- reactant complex (RC) for the ligand-exchange reaction HfI4 + Ga(CH3)3 → Hf(CH3)I3 + Ga(CH3)2I in the gas phase, singlet state: ωB97X-D3(BJ) Ga-I distance (bond that the reaction forms) 2.68 Å, Ga-I Mayer bond order (bond that the reaction forms) 0.53